First-principles data

Q: What does RPBE//r2SCAN+rVV10 give for the etch step (*O)3Si(OH) + HF(g) → (*O)2SiF(OH) + *OH (HF breaking the Si-O back bond) on OH-covered amorphous SiO2 (4.1 nm⁻²) (initial first coordination shell of one Si: four O neighbors at 1.59, 1.61, 1.64, 1.65 Å, in-plane cell area 1.45 nm²) (remark: r2SCAN+rVV10 missed its lab check on barriers; a higher saddle may lie on the way; one patch of a glass that a learned potential made; one site of one small amorphous model; the surface is metastable, as it has a lower form)?
A: The activation energy from the adsorbed state is 1.53 eV, the transition-state energy relative to the separated reactants is 1.10 eV and the backward reaction barrier is 0.78 eV.

Q: What does HSE06-D3(BJ)//r2SCAN+rVV10 with a ωB97M-V cluster correction give for the etch step (*Si)2(*SiH)SiH + HCl(g) → (*Si)2SiHCl + *SiH2 (HCl breaking the Si-Si dimer bond; biaxially strained by +2%) on (2×1) Si(100) with one hydrogen atom chemisorbed on each atom of the surface dimers (A_cell = 1.23 nm²) (remark: r2SCAN+rVV10 missed its lab check on barriers)?
A: The activation energy from the adsorbed state is 1.52 eV, the transition-state energy relative to the separated reactants is 1.38 eV, the ΔE‡_rev is 2.44 eV and the overall energy barrier (largest rise from any state to a later one) is 1.52 eV.